{"compound": "YMg4Al2", "space_group": "Cmmm", "method": "DFT-r2SCAN", "nearest-neighbour spacing d(Al–Al) [Å]": 2.47, "shortest Mg–Al bond length [Å]": 2.80, "shortest Y–Al bond length [Å]": 3.31}